{"compound": "a free-standing (-111) film of 6 cation layers cut from monoclinic (P21/c) ZrO2", "system": "with 2 H2O taken up on each face, doped with 2 Y for Zr and 1 O vacancy per 44 Å² cell, dopants in the second cation layer", "method": "one-shot HSE06 on r²SCAN+rVV10 orbitals and geometries", "remark": "not checked against measurements; sensitive to the arrangement of H; the k-mesh can miss a band edge", "ionisation energy at the face closer to the dopants [eV]": 6.96, "ionization potential on the side away from the dopants [eV]": 7.35, "surface electron affinity on the side of the slab closer to the dopants [eV]": 1.52, "surface electron affinity on the side of the slab furthest from the dopant atoms [eV]": 1.91, "calculated Eg (counting any surface states) [eV]": 5.44}
{"compound": "monoclinic ZrO2", "space_group": "P21/c", "system": "Si on Zr's site next to Ti on Zr's site, charge +1, spin 1/2, about C1 symmetry, nucleus: Zr with 7 O at 2.04 to 2.28 Å, 2.18 Å from the atom with the most spin", "method": "DD-PBE0 on HSE06 geometries", "remark": "a lower, rearranged state exists; the isotropic part lacks core polarization", "⁹¹Zr anisotropic hyperfine coupling constant b (A∥ = a + 2b) [MHz]": -0.95}